Calculated properties

Formula; Space group; Functional; Remark; top zone-centre optical mode [cm⁻¹]
IrLaGe2Si; I4mm, no. 107; SevenNet-0 (machine-learned potential); without LO-TO splitting; 360
BaIrGeO6; P312; MACE-MPA-0 (machine-learned potential); "not the ground state; without LO-TO splitting"; 645